DFT results

Compound & Method & Remark & Maximum interstitial hole radius (hole center to nearest nucleus) [Å] \\
\hline
the (30-32)[1-210] symmetric tilt grain boundary in hcp Hf & r2SCAN meta-GGA & may depend on the cell's size & 2.51 \\
Σ9 (114) twin boundary in B20 CoSi & r2SCAN meta-GGA & r2SCAN probably overstates its magnetism & 2.06 \\